Crystal & Space group & Case & Functional & Remark & Result \\
\hline
initially clean buckled-dimer Si(100)-p(2×2) with 8.5 F atoms added per nm² & - & one impact of a neutral 25 eV Ar atom, normal incidence, impact parameter 0.78 Å to F (1.4 Å above the top) and 0.24 Å to Si (0.1 Å below the top), slab at 0 K & r²SCAN molecular dynamics & one trajectory, not a mean & kinetic energy of the atoms remaining in or on the target in the last MD frame (517 fs) 4.63 eV; ΔE_pot(t_end = 517 fs) 10.80 eV; energy lost to the surrounding solid (modeled as damping) by the end of the simulation at 517 fs 9.42 eV \\
a single W adatom at an A step (with a square microfacet) of Ag(111) & - & - & GGA-PBEsol & the same calculation in r2SCAN+rVV10 missed its lab check on barriers; the adatom is metastable, as it's lower once it enters or rearranges the surface & terrace migration energy for hopping, upper terrace 0.053 eV; diffusion barrier for hopping along the lower step edge 0.493 eV; descent saddle-point energy for the hop mechanism, relative to the upper-edge adsorption site 0.658 eV; additional step-edge barrier for hopping down, taken as descent saddle energy minus terrace saddle energy 0.606 eV; descent saddle-point energy for the exchange mechanism, relative to the upper-edge adsorption site 0.032 eV; Ehrlich–Schwoebel barrier for exchange (step-descent saddle energy minus terrace saddle energy) -0.020 eV \\
product complex of the gas-phase ligand exchange Sn(N(CH3)2)4 + Al(CH3)3 → Sn(N(CH3)2)3(CH3) + Al(N(CH3)2)(CH3)2 & - & spin multiplicity 1 & PBE0-D3(BJ)//ωB97X-D3(BJ) & not checked against measurements & H − H(separated reactants) at 298 K -204.9 kJ mol⁻¹ \\
amorphous In-Ga-Zn oxide (In:Ga:Zn = 3:1:2) & - & O atom (bonded to 3 In; 2.61 Å from the defect) at an O vacancy with one H 2.3 Å away (charge -1; as H on metal; the missing O was bonded to 3 In and 1 Ga; the metals nearest to the vacant site are Ga at 1.8 Å, In at 2.1 Å, In at 2.3 Å, In at 2.7 Å and Zn at 3.0 Å) & HSE06 on r²SCAN geometries & such values missed their lab check; a learned potential made the glass; the structure isn't a minimum in HSE06; it may ionize in a larger cell; metals trap two of the electrons, and in HSE06 such forms are almost never as stable as charge +1 & nuclear quadrupole coupling constant C_Q of ¹⁷O 4.29 MHz \\
initially bare Ge(100), with buckled dimers (p(2×2)), then modified (added HCl: 0.8 per nm²) & - & recoil ejection of H from the surface, kick along the outward normal to the H atom, which has 1 H-Ge bond to the surface and lies 0.52 Å below the highest atom, 1.28 nm² cell at 0 K, one trajectory after a recoil of 3.266 eV & r²SCAN molecular dynamics & - & sphere-integrated magnetic moment on the H after 2.28 fs 0.00 μ_B; sphere-integrated magnetic moment on the H after 5.35 fs 0.00 μ_B; sphere-integrated magnetic moment on the H after 10 fs 0.33 μ_B; sphere-integrated magnetic moment on the H after 16.69 fs 0.36 μ_B \\
zinc-blende GaAs & F-43m & Ga on As's site next to a vacancy of As, charge +2, spin 1/2, about Cs symmetry, nucleus: Ga with 3 As at 2.43 to 2.47 Å and 1 Ga at 2.46 Å, 2.46 Å from the atom with the most spin, mean of 2 alike & DD-PBE0 on HSE06 geometries & probably depends on the cell's size; the isotropic part lacks core polarization & isotropic hf interaction constant a of ⁶⁹Ga 237 MHz; axial hyperfine coupling constant b of ⁶⁹Ga (with A∥ = a + 2b) 37.1 MHz \\
the reaction SiH3Cl* → SiH2Cl* + H* on Si-terminated C54-TiSi2(111) precovered with 1.7 C6H6 per nm² & - & 1.82 nm² cell & harmonic transition-state theory on rev-vdW-DF2 & this method missed its lab check on clean surfaces' barriers; a pose with a barely broken bond is lower; an adsorbed state may be short-lived & log10(kf/s⁻¹) at 200 °C 12.7; log10(kf/s⁻¹) at 300 °C 12.7; log10(kf/s⁻¹) at 400 °C 12.8 \\
amorphous In-Ga-Zn oxide (In:Ga:Zn = 2:1:3) & - & metal atom (of those within 4 Å) whose 1s level changes most at an O vacancy (charge +2) & r²SCAN & such values missed their lab check, which had only other elements; a learned potential made the glass; some sites include a lasting rearrangement of the glass & 13-site mean of the magnitude of C_Q = eQV_zz/h for In-115 where the atom in question is In 312 MHz; lower end of the range of ¹¹⁵In C_Q magnitudes at 13 indium sites 120 MHz; magnitude of the ¹¹⁵In NQCC C_Q, highest of 13 In-occupied sites 638 MHz; spread (1 s.d.) in the absolute value of the nuclear quadrupole coupling constant C_Q of ¹¹⁵In among 13 sites where the atom is indium 138 MHz; absolute value of C_Q(¹¹⁵In), averaged over the 3 sites with 4-fold oxygen coordination 336 MHz; absolute value of C_Q(¹¹⁵In), averaged over the 8 sites with 5-fold oxygen coordination 286 MHz \\
acetic-acid cleavage of the Si–N bond in Si(OH)₃–N(SiH₃)₂ (Si3N4 cluster model) in aqueous solution & - & associative pathway, 3 additional explicit waters, etchant concentration 1 mol/L & LC-ωPBE-D3(BJ)/SMD//B3LYP-D4 & this method missed its lab check; ωB97M-V's Si-N barriers are far below those from measured etch rates & effective activation Gibbs energy at 25 °C (maximum rise above the lowest preceding minimum, reactants included) 79.7 kJ mol⁻¹; log10 of the reaction rate per bond in 1/s from the Eyring equation at 25 °C with 1 M etchant -1.2 \\
gas-phase addition of CH₃OH to OsO₄ to form OsO₃(CH₃O)(OH) & - & - & CCSD(T)//ωB97X-D3(BJ) & not checked against measurements & enthalpy change from reactants to products at 298 K 59.8 kJ mol⁻¹ \\
Si₄O₅N₂ layer on Si(001) & - & Si dangling bond (backed by three Si, a model of the Pb1 centre) near the interface, 1.0 Å into the Si from interface 2, total charge +1, reaction: Si-H → H in one of that atom's back bonds & HSE06 + transition-state theory with a kT/h prefactor & one path at one site in one model; the bonds that change differ from those named; this method missed its lab check & log10 kr (s⁻¹, ZPE-corrected, T = 125 °C) 7.9; log10 kr (s⁻¹, ZPE-corrected, T = 400 °C) 10.2 \\
θ-aluminum(III) oxide & C2/m & pair made of nitrogen at the oxygen position and an aluminum vacancy defect, charge +1, spin 1/2, on the Al site with 4 O at a mean 1.77 Å and the O site with 3 Al at a mean 1.83 Å, about C1 symmetry, nucleus: O with 3 Al at 1.76 to 1.89 Å, 2.48 Å from the atom with the most spin & HSE06 & - & isotropic part of the ¹⁷O hyperfine tensor -4.96 MHz; ¹⁷O dipolar hyperfine coupling T (A∥ = a_iso + 2T) -2.00 MHz; ¹⁷O quadrupole coupling constant 2.96 MHz; quadrupolar asymmetry parameter ηQ 0.25; spin-up minus spin-down electron count in the atom's Voronoi cell 0.009 electrons; PAW-sphere s spin population of the atom 0.001 electrons \\
(101)-oriented alpha-cristobalite SiO₂ with 4.9 Q3 Si-OH surface sites per nm² & - & band of the Si-O stretch of OH bonded to Hf and Si (mixed with the torsion of OH bonded to Si; 2 modes per cell) at the reacting site before the step Hf-O-H* + ZnEt2 → Hf-O-ZnEt* + C2H6 (earlier: HfCl4 binds at O-H and loses Cl as HCl, then H2O replaces the grafted group's Cl with OH, releasing HCl (three times)), cell area 1.6 nm² & GGA-PBEsol & not checked against measurements & out-of-plane IR intensity per cell 45 km/mol \\
w-AlN with 16.7% Y on the cation sublattice, ordered as complete columns parallel to c & - & homogeneous ferroelectric switching via the layered hexagonal (h-BN-like) state, Al₄₀Y₈N₄₈ supercell, zero external stress & GGA-PBEsol & - & half of the polarisation reversal 2P_s along the c-axis 117.5 μC/cm² \\
Pca2_1 ZrO₂ (100) slab in vacuum (6 cation layers) & - & polar c axis, coverage of 1 NH₃ per 26 Å² on each face & r²SCAN+rVV10 & not checked against measurements; the bare film is only metastable & ΔE per adsorbed NH₃ with respect to the clean film (negative when adsorption is favored) -1.267 eV \\
amorphous indium gallium oxide with an atomic In:Ga ratio of 1:2 & - & O atom (bonded to 1 In and 3 Ga at 1.91 to 2.32 Å), defect-free, melt-quenched sample 7 & LAK on r²SCAN geometries & such values missed their lab check; a learned potential made the glass & nuclear quadrupole coupling constant C_Q of ¹⁷O 2.86 MHz \\
gallium mononitride & - & pair made of lithium at the gallium position and zinc at the gallium position, overall spin moment 2 μB when the defect charge is +1, 1 μB when it is 0 & HSE06 & such energies were too low in their lab check & vertical PL energy, conduction band electron captured by the defect at q = +1 1.60 eV; vertical photoionisation energy for hole release from charge state +1 1.61 eV \\
W monomer on Cu(111) with a quarter of the first-layer atoms replaced by Pd & - & - & GGA-PBEsol & the same calculation in r2SCAN+rVV10 missed its lab check on metal adatoms; the added element's arrangement is assumed & atomic adsorption energy with respect to the isolated atom (negative means binding) -3.833 eV \\
AlN(101̄0) surface with one NH₂ bonded to each topmost Al atom and one H to each topmost N atom & - & reaction N-AlH2(NMe3)* + NH3 → N-AlH(NH2)(NMe3)* + H2 (co-reactant's ligand exchange; following N-H* + AlH3(NMe3) → N-AlH2(NMe3)* + H2; the grafted Al is bonded to one N and two NH2 of the surface), 0.93 nm² supercell & RPBE//r²SCAN+rVV10 & not checked against measurements & reactant adsorption energy (negative if bound) 0.10 eV; energy of reaction with all products still adsorbed, relative to the isolated reactants -0.45 eV \\
trigonal tantalum heminitride & P3̄1m & He bound to the N vacancy, ground-state N site, CN of He = 3 Ta, including the cost of creating the vacancy, He from the gas phase, removed N to its elemental standard state & PBEsol on rescaled r²SCAN geometries & not checked against measurements & solution energy E_sol excluding zero-point energy 6.89 eV; impurity solution energy after r2SCAN zero-point correction 6.99 eV \\
near-interface Si vacancy in Si₃N₄/Si(111) & - & 4.6 Å into Si from interface 1, 4-fold Si-coordinated site & HSE06 & one site in one model & total spin moment in charge state +2 0.00 μ_B; smallest Si-Si interatomic distance across the vacant site (charge state +2) 3.03 Å \\
orthorhombic rhodium monosilicide & Pnma & molybdenum at the silicon position & RPBE on r²SCAN geometries & not checked against measurements & solution energy of Mo relative to bulk Mo and bulk Si 3.36 eV \\
fluorinated anatase TiO₂(001) (F_term = 4.7 nm⁻²) after exchanging 4.7 O nm⁻² for 2 F each & - & 1.28 nm² surface cell & r²SCAN+rVV10 & a rebuilt layer, which a real surface needn't reach & mean net atomic charge (Bader) of added F with 2 Ti neighbors -0.72 e; mean F-Ti bond length for added fluorine bonded to 2 Ti 1.965 Å \\
IrO2 & P42/mnm & cleavage on the (100) plane, rutile-type structure, cut between atomic planes 0.53 Å apart, with O outermost on both sides & r²SCAN & r2SCAN probably overstates the clean faces' magnetism & rigid-body separation energy E_sep at a crack opening of 1.4 Å 4.232 J m⁻²; rigid-body separation energy E_sep at a crack opening of 1.9 Å 4.721 J m⁻²; rigid-body separation energy E_sep at a crack opening of 2.6 Å 4.953 J m⁻²; rigid-body separation energy E_sep at a crack opening of 3.6 Å 5.034 J m⁻²; energy per unit area to pull the two halves far apart without relaxation 5.047 J m⁻² \\